Calculations on an O atom (bonded to 1 Ga and 2 Zn; 3.41 Å from the defect) at an O vacancy holding one H (charge -1; as H on metal; the missing O was bonded to 2 Ga and 1 Zn; nearest metals Ga at 1.8 Å, Ga at 1.9 Å, Zn at 2.4 Å, Zn at 3.1 Å and Zn at 3.3 Å) in reduced-density amorphous InGaZnO4 (ρ = 5.24 g cm⁻³) with DFT-r2SCAN (remark: such values missed their lab check; a learned potential made the glass; metals trap two of the electrons, and in HSE06 such forms are almost never as stable as charge +1) yield a nuclear quadrupole coupling constant C_Q of ¹⁷O of 4.61 MHz and an asymmetry parameter η of the electric field gradient tensor of 0.34.